Simulation summary

HSEsol gives KScSiS4 (C2/m) (remark: without LO-TO splitting) a highest phonon wavenumber at q = 0 (without LO–TO splitting) of 574 cm^-1.
r²SCAN gives Na<sub>5</sub>C<sub>2</sub>N<sub>7</sub> (I4/mmm, #139) (remark: without LO-TO splitting) a highest phonon wavenumber at q = 0 (without LO–TO splitting) of 2176 cm^-1.